Calculated properties

AlClI–I bond-breaking step AlClI<sub>2</sub>* → AlClI* + I* on Al-terminated D023-ZrAl<sub>3</sub>(110) by r2SCAN+rVV10//rev-vdW-DF2 (remark: the same calculation in rev-vdW-DF2 missed its lab check; the saddle is mainly another motion than the bond's breaking) => activation energy from the adsorbed reactant 0.04 eV, apparent activation energy relative to the gas-phase reactant -2.57 eV
HfZrO4 [Pc], C on O's site next to Sr on Hf's site, polar orthorhombic phase, Hf and Zr in alternate (001) planes, charge 0, at a 3-fold site of O, C1 symmetry by HSE06 at r2SCAN's lattice (remark: the structure may be metastable in r2SCAN) => mean C–O distance (defect C to 2 O neighbours) 1.483 Å
chlorinated rutile TiO2(110), with 2.6 terminal Cl and 2.6 bridging Cl per nm², recoil ejection of Cl from the surface, single trajectory, topmost Cl bonded to 1 surface Ti atom and given 4.646 eV of kinetic energy along the outward normal, 1.15 nm² supercell, T = 0 K by r2SCAN molecular dynamics => normal kinetic energy of the Cl atom at 10.49 fs 3.72 eV, normal kinetic energy of the Cl atom at 23.58 fs 2.42 eV, normal kinetic energy of the Cl atom at 40.05 fs 1.47 eV, normal kinetic energy of the Cl atom at 58.05 fs 0.94 eV, normal kinetic energy of the Cl atom at 82.05 fs 0.65 eV
CH<sub>2</sub>CC* → CH<sub>2</sub>* + C2* on Si/Ti-terminated Ti<sub>5</sub>Si<sub>3</sub>(0001) by rev-vdW-DF2 (remark: not checked against measurements; the program warned about an electronic state; an adsorbed atom has sunk below the surface) => reaction energy with each species adsorbed separately -1.75 eV
surface reaction AlI<sub>2</sub>(ads) + NiCl<sub>2</sub>(ads) → AlClI<sub>2</sub>(ads) + NiCl(ads) on Al-terminated Ni<sub>2</sub>Al<sub>3</sub>(10-11) by RPBE//rev-vdW-DF2 (remark: close to its periodic image, so may depend on the cell's size; the barrier may be far too high, as the top wasn't joined to the reactant; no saddle, as the path falls straight to the products) => activation energy along the proposed path, from separately adsorbed reactants 0.96 eV
amorphous In-Ga-Zn-O (In:Ga:Zn = 1:3:6), Zn atom (neighbours O at 1.91, 1.99, 2.00 and 2.07 Å; nearest metal Ga at 2.96 Å; 2.43 Å from the defect) at interstitial H (charge +1; as a hydroxyl; nearest metals Zn at 2.3 Å, Zn at 2.4 Å, Zn at 2.5 Å, Zn at 2.6 Å and In at 2.8 Å) by DFT-r2SCAN (remark: such values missed their lab check; a learned potential made the glass; includes a lasting rearrangement of the glass) => ⁶⁷Zn quadrupole coupling constant (C_Q) 15.5 MHz, EFG tensor asymmetry 0.36
HNMe2 adsorbed on diamond(111), with one H on each top C atom, intact molecule, surface coverage 1.14 nm^-2 by rev-vdW-DF2//r2SCAN+rVV10 (remark: not checked against measurements) => adsorption energy, defined as E(adsorbate/surface) − E(surface) − E(free adsorbate) -0.26 eV
substitutional silicon defect (Si_C) near the SiO<sub>2</sub>-on-SiC interface (4H polytype, (1-100) plane), in 4H-SiC, 5.6 Å from interface 2, site coordinated by 4 Si by TASK (remark: one site in one model; one charge is only metastable; the same calculation in HSE06 missed its lab check) => E<sub>t</sub> − E<sub>v</sub> (+2/+1), 4H-SiC -0.35 eV
Ge(100)-(2×1), with one SH and one H on each dimer, and every SH on the same side of the row, surface S atom (bonded to Ge, and to Al of the adsorbate; 0.1 Å below the adsorbate-free surface's top heavy atom) beside the adsorbed product of the step S-H* + AlMe3 → S-AlMe2* + CH4, coverage 0.78 per nm² by r2SCAN on r2SCAN+rVV10 geometries (remark: the product may have lower forms) => ground-state Bader charge of S -1.09 e, Bader charge on S in the core-hole state, including the charge of the hole -0.67 e
Nb<sub>4</sub>N<sub>3</sub> [I4/mmm, no. 139], Ti diffusing by the vacancy mechanism, substituting for Nb, as a complex with a vacant Nb site by optB86b-vdW on r2SCAN geometries (remark: not checked against measurements) => solute–vacancy binding energy (positive = attractive) 0.00 eV
the reactant complex of the gas-phase silylation NiCl2 + SiH2Cl2 → Ni(SiHCl2)Cl + HCl, triplet by ωB97M-V//ωB97X-D3(BJ) (remark: not checked against measurements) => enthalpy relative to the separated reactants at 298 K -41.3 kJ mol⁻¹
GaAs [F-43m], Bi on As's site at the Ga core of the 30° Shockley partial, Burgers vector 1/6⟨112⟩, line along ⟨110⟩, glide plane (111), core structure: glide set, with its core atoms paired along the line, one defect per 16.0 Å of line by DFT-r2SCAN (remark: this method missed its lab check in Si) => dislocation binding energy of the defect with charge 0, positive if attractive 0.36 eV
non-crystalline Ga-Zn oxide of metal composition Ga:Zn = 2:1, H atom (neighbours Zn at 1.63 Å (which has 3 O), Ga at 1.79 Å (4 O); nearest O at 2.42 and 2.50 Å) at interstitial H (charge -1; as H on metal; nearest metals Zn at 1.6 Å, Ga at 1.8 Å, Ga at 2.9 Å, Zn at 3.1 Å and Zn at 3.2 Å) by LAK on r2SCAN geometries (remark: such values missed their lab check, which had only other elements; a learned potential made the glass; usually not the lowest form at this charge) => nuclear quadrupole coupling constant C_Q of ²H 0.052 MHz, EFG tensor asymmetry 0.64
amorphous In-Ga-Zn-O (In:Ga:Zn = 1:3:2), O atom (bonded to 1 Ga and 3 Zn at 1.88 to 2.23 Å), quenched structure 6, no defects by LAK on r2SCAN geometries (remark: such values missed their lab check; a learned potential made the glass) => C_Q(¹⁷O) 3.50 MHz
Ag/Ir(111) (single adatom, 1.5% biaxial tensile strain) by transition-state theory on PBEsol with r2SCAN+rVV10's prefactor (remark: not checked against measurements; only a scale, as the barrier is under 3 kT) => adatom hop rate per path along the easy diffusion direction at 250 °C 8.7e+10 s⁻¹, adatom hop rate per path along the easy diffusion direction at 400 °C 1.6e+11 s⁻¹
the reaction WOCl4(g) + 8/17 (CH3)3CNH2(g) → W(s) + 5/17 CH3CCH(g) + CO(g) + 4/17 N2(g) + 4 HCl(g) by rev-vdW-DF2 (remark: this method missed its lab check, putting depositions too far uphill) => ΔE<sub>rxn</sub> (electronic) 4.68 eV, Gibbs reaction energy at 200 °C, all gases at 1 bar each 1.43 eV, Gibbs reaction energy at 300 °C, all gases at 1 bar each 0.86 eV, Gibbs reaction energy at 400 °C, all gases at 1 bar each 0.29 eV
β-Si<sub>3</sub>N<sub>4</sub>(0001) surface terminated with 6.0 NH<sub>2</sub> and 6.0 NH per nm², gain peak (mostly the bend of NH bonded to Ru and Si) in the infrared difference spectrum (after less before, reacting groups only, field normal to the surface, 20 cm-1 line width) of the step N-H* + RuCp2 → N-Ru(C5H5)* + CpH, supercell cross-section 1.5 nm² by r2SCAN+rVV10 (remark: such values missed their lab check in r2SCAN+rVV10; the product may have lower forms) => harmonic wavenumber 1029 1/cm
1L NbOClI (NbOI<sub>2</sub> prototype) with alternating Cl and I bridges and Cl-bridged metal dimers, in a form with the cell's two metals shifted opposite ways, on the polar form's lattice by DFT-PBEsol (remark: not checked against measurements) => total energy minus that of the polar form 2.11 meV per 8-atom cell
wurtzite AlN [P63mc], Ta on Al's site, charge +1, spin 1/2, about Cs symmetry, nucleus: Ta with 5 N at 1.96 to 2.78 Å, part of the defect and with the most spin by DD-PBE0 on HSE06 geometries (remark: transition-metal guests' couplings missed their lab check; the orbital term is left out, and may be large; the isotropic part lacks core polarization) => A<sub>dip</sub>(¹⁸¹Ta) (A∥ = A<sub>iso</sub> + 2A_dip) -61.7 MHz
zinc-blende GaSb [F-43m], Ti on Ga's site, net spin 1 μB at charge 0 and 2 μB at charge -1 by DD-r2SCAN + one-dimensional multiphonon theory with HSE06 coupling (remark: other routes probably dominate; such values missed their lab check badly, and real capture can be far faster) => direct MPE electron capture cross section at 300 K (initial charge 0) 7e-19 cm²
gas-phase oxidative addition Mo(EtCp)2 + HCl → MoH(EtCp)2Cl by ωB97X-D3(BJ) => charge on the molybdenum centre in the product by Hirshfeld partitioning 0.43 e
Ge on Si's site near the interface of pseudomorphic Si0.5Ge0.5 on Si(001), 2.0 Å on the Si side of interface 1, site bonded to 4 Si atoms by HISS (remark: one site in one model; shallow levels aren't counted) => charge state with the lowest formation energy at every Fermi level in the Si<sub>0.5</sub>Ge<sub>0.5</sub> gap 0.00 e
Ir(cyclo[CCHCHCHCH]) adsorbed on Si-terminated IrSi(011) (axes b < a < c) precovered with 15.3 Si per nm², cell cross-section 1.57 nm^2 by r2SCAN+rVV10//rev-vdW-DF2 (remark: the same calculation in rev-vdW-DF2 missed its lab check on clean surfaces; an adsorbed state may be short-lived; the layer is metastable) => formation energy w.r.t. Ir(s) + CH<sub>4</sub>(g) + H<sub>2</sub>(g) 4.75 eV, E<sub>ads</sub> − E<sub>ads</sub>(clean surface), positive if weaker -1.40 eV
gaseous SiH(NsBu2), name: (di-sec-butylamido)hydridosilicon by binary-encounter-Bethe (BEB) theory on G0W0 levels//ωB97X-D3(BJ) (remark: this method missed its lab check) => maximum total ionisation cross section by electron impact 29.8 Å²
alpha-quartz GeO<sub>2</sub>, Al<sub>Ge</sub> defect, charge +1, spin 1, about C2 symmetry, nucleus: Ge with 4 O at 1.72 to 1.75 Å, 3.76 Å from the atom with the most spin, mean of 2 alike by DD-PBE0 on HSE06 geometries (remark: the isotropic part lacks core polarization) => a<sub>iso</sub>(⁷³Ge) 0.68 MHz, uniaxial part (A∥ − A<sub>iso</sub>)/2 of the Ge-73 hyperfine tensor -0.06 MHz
non-crystalline Ga-Zn oxide of metal composition Ga:Zn = 1:1, O atom (bonded to 2 Ga and 1 Zn; 2.35 Å from the defect) at interstitial H (charge -1; as a hydroxyl; nearest metals Ga at 2.4 Å, Ga at 2.6 Å, Zn at 2.7 Å, Ga at 2.8 Å and Ga at 2.8 Å) by LAK on r2SCAN geometries (remark: such values missed their lab check; a learned potential made the glass; metals trap two of the electrons) => C_Q(¹⁷O) 4.10 MHz
theta-Al<sub>2</sub>O<sub>3</sub> [C2/m, no. 12], Va<sub>O</sub> defect, on O bonded to 3 Al at 1.79 Å on average, magnetization 0 μB per cell at charge 0 and 1 μB per cell at charge -1 by HISS (remark: this method missed its lab check) => E(0/1-) - E<sub>VBM</sub> 7.32 eV, E<sub>CBM</sub> - E(0/1-) 0.51 eV
non-crystalline In-Ga oxide of metal composition In:Ga = 2:1, O atom (bonded to 4 In; 2.62 Å from the defect) at an O vacancy holding one H (charge +1; as H on metal; the missing O was bonded to 4 In; nearest metals In at 2.0 Å, In at 2.3 Å, In at 2.4 Å, In at 2.5 Å and In at 3.3 Å) by DFT-r2SCAN (remark: not checked against measurements; a learned potential made the glass; includes a lasting rearrangement of the glass; without the cell's charged background, about 0.2 eV higher per unit of positive charge; with the core hole its sign may differ) => initial-state O 1s core-level shift (CLS) from the mean O binding energy in the defect-free film -0.04 eV, change in the atom's initial-state O 1s binding energy on introducing the defect 0.23 eV
zinc-blende InP [F-43m], P on In's site next to interstitial H, charge +1, C3v symmetry, local vibrational mode: the 8th highest of 9 found about its light atoms, in a phonon gap by DFT-r2SCAN (remark: its lab check passed, but had no case like this; further local modes may be missing) => harmonic wavenumber 211 1/cm
amorphous In-Ga-Zn oxide (In:Ga:Zn = 1:4:1), Ga atom (bonded to 4 O; 2.40 Å from the defect) at interstitial H (charge -1; as a hydroxyl; nearest metals Zn at 2.4 Å, Ga at 2.4 Å, Ga at 2.4 Å, Ga at 2.5 Å and Ga at 2.7 Å) by LAK on r2SCAN geometries (remark: such values missed their lab check; a learned potential made the glass; metals trap two of the electrons, and in HSE06 such forms are almost never as stable as charge +1; includes a lasting rearrangement of the glass) => C_Q(⁷¹Ga) -25.2 MHz
Al-terminated Al<sub>3</sub>Ti(110) with F at the transition state for inward diffusion, F adlayer at 5.7 atoms nm⁻², 4 per cell, its weakest-bound atom between the most stable site no deeper than 2.15 Å and the most stable site 2.15–5 Å deep, other adatoms left on the surface by rev-vdW-DF2 => maximum host-atom displacement induced by all F atoms in the cell 0.45 Å, total host strain energy E<sub>strain</sub> from all F atoms in the cell 1.53 eV
Ni2Si [Pnma], interstitial Br, most stable site, Br taken from Br2 gas by PBEsol on rescaled r2SCAN geometries (remark: not checked against measurements; the whole cell distorts with the interstitial, so it may depend much on the cell's size; the small cell strains the interstitial, raising its energy) => solution energy without ZPE correction 7.10 eV, energy of dissolution (r2SCAN ZPVE included) 7.12 eV